Calculated properties

| compound | space group | system | functional | remark | mean atomic volume [Å³ per atom] |
|---|---|---|---|---|---|
| Zr3TaC2N2 | R-3m | -3% biaxial strain in the (0001) plane | r2SCAN | - | 11.6 |
| GaAl₅P₆ | P-4m2, no. 115 | at a pressure of 3 GPa | r2SCAN | - | 19.8 |
| Cs2SeF4Cl2 | I4/m | - | AM05 | doubtful | 30.0 |
| Mg₄Hg₂Te₃S₃ | P1, no. 1 | - | r2SCAN+D3(BJ)-ATM | - | 28.3 |
| TiIrCoAl | F-43m, no. 216 | at a pressure of 16 GPa | WC | - | 12.4 |
| MgZnTl₂F₆ | Fm-3m, no. 225 | - | r2SCAN | - | 13.8 |
| RhGe₂ | Fm-3m, no. 225 | - | PET-OMAD-S (machine-learned potential) | - | 16.8 |
| Si2GeC | P-4m2 | - | LDA | - | 14.5 |
| PtAl5 | P-3m1 | - | LDA | - | 15.5 |
| RhCu₄ | C2/m, no. 12 | - | PET-OMat-S (machine-learned potential) | - | 12.4 |
| Ru₂Ir₂Co | Immm, no. 71 | - | PET-OMat-S (machine-learned potential) | - | 13.5 |
| ScAl2N3 | P-6m2 | -1.5% uniaxial strain along [1-100] | MACE-MPA-0 (machine-learned potential) | - | 11.1 |